## YRe$_2$SiC (#63)
PBEsol results
density of states within about 0.4 eV of the Fermi level: 0.488 states/eV per atom

## TiSiGe (P2/c)
PBEsol results
density of states within about 0.4 eV of the Fermi level: 0.358 states/eV per atom

## Nb$_2$W$_2$S$_5$Se$_3$ (#156), $\mathrm{S_{Se}}^{0}$ defect (site 2 of 3), 48 atoms/cell
PBE+D3(BJ) results
density of states within about 0.4 eV of the Fermi level: 0.367 states/eV per atom

## Li6AgZn (R-3m), neutral Ag-on-Zn antisite, 32-atom cell
PBE results
density of states within about 0.4 eV of the Fermi level: 0.400 states/eV per atom

## Co$_3$Ni$_2$Si$_{10}$ (#12), $\mathrm{V_{Si}}^{0}$ defect (site 3 of 5), 45 atoms/cell
LDA results
density of states within about 0.4 eV of the Fermi level: 0.299 states/eV per atom

## NaTl-type LiZn, $\mathrm{Pb_{Zn}}$ defect, 1 out of 16
PBE results
density of states within about 0.4 eV of the Fermi level: 0.300 states/eV per atom

## In2B2AsP3 (Fmm2)
PBEsol+D3 results
density of states within about 0.4 eV of the Fermi level: 0.078 states/eV per atom

## MnAuSb (F-43m), Co substituting for Mn, 25% Co
revPBE results
remark: not the ground state
density of states within about 0.4 eV of the Fermi level: 0.653 states/eV per atom
spin polarisation near the Fermi level: -53.26 %
net spin moment of the cell: 15.96 μB
largest spin moment on one atom: 4.084 μB

## Cu$_3$Ni (#221)
WC results
remark: doubtful
density of states within about 0.4 eV of the Fermi level: 0.593 states/eV per atom

## L10 AgPd
PBEsol results
density of states within about 0.4 eV of the Fermi level: 0.555 states/eV per atom
Drude plasma energy (mean over directions): 6.899 eV
Drude plasma energy (in the basal plane): 7.112 eV
Drude plasma energy (along c): 6.451 eV
resistivity times mean free path, ρλ (mean over directions): 9.075 10⁻¹⁶ Ω m²
resistivity times mean free path, ρλ (in the basal plane): 8.167 10⁻¹⁶ Ω m²

## WMoGe$_2$Si$_2$ (#99), $\mathrm{Ga_{Ge}}$ defect (next to 1 Mo, 5 Si and 4 W), 25% Ga doping
PBE results
density of states within about 0.4 eV of the Fermi level: 0.250 states/eV per atom

## W$_2$GeSi$_3$ (#65), $\mathrm{H_{i}}^{0}$ defect, 24 atoms/cell
PW91 results
density of states within about 0.4 eV of the Fermi level: 0.170 states/eV per atom

## ZrTi$_2$C$_3$ (#164), $\mathrm{P_{C}}$ defect (next to 3 Ti and 3 Zr), 1 out of 12
LDA results
density of states within about 0.4 eV of the Fermi level: 0.209 states/eV per atom

## HfTi2TaSi8 (Pm)
optB86b-vdW results
density of states within about 0.4 eV of the Fermi level: 0.371 states/eV per atom

## Nb$_2$Cd$_3$Sb$_2$P$_2$ (#35)
r2SCAN results
density of states within about 0.4 eV of the Fermi level: 0.601 states/eV per atom

## Sr$_2$TiRuO$_6$ (#123)
TPSS results
density of states within about 0.4 eV of the Fermi level: 0.371 states/eV per atom